Ru(0001)-p(2×2)-O (θ = 1/4, hcp sites), surface Ru atom (bonded to H and 9 Ru, and to Al of the adsorbate; 1.2 Å below the adsorbate-free surface's top heavy atom) beside reacted AlHMe2 (split into CH4Al (on O and Ru) and CH3 (on Ru)), coverage 0.99 per nm² | RPBE ΔSCF on r2SCAN+rVV10 geometries (remark: its lab check passed, but had no case like this; other products may be lower) | Ru 3d5/2 XPS peak position on a Fermi-referenced binding-energy scale calibrated with one measured line 279.74 eV | Ru 3d5/2 relative binding energy (substrate line set to zero) -0.26 eV